When In2MgP2 [P6_3/mmc] is calculated with DFT (LDA), the near-Fermi-level density of states (DOS, window half-width ≈ 0.2 eV) is 0.071 states/eV per atom.
We ran DFT-HSE06 on Al2PtBa [Cmcm] and found that its near-Fermi-level density of states (DOS, window half-width ≈ 0.2 eV) is 0.448 states/eV per atom.
When the (0001) surface of TmH3 (thulium(III) hydride) [P6_3/mmc] (12.8 Å thick film) is calculated with DFT-PBEsol, the vertical distance between the film's topmost and bottommost nuclei is 11.68 Å and the min. internuclear distance is 2.046 Å.
When Ni(Zn) in ZnY4Se3 [Pm-3m] (1 out of 4) is calculated with DFT-PBEsol (remark: doubtful: the moment doesn't fit the electron count, so bands are partly filled on this k-mesh), the net spin magnetisation per cell is 1.602 μ_B and the largest single-site spin moment (m_max) is 0.082 μ_B.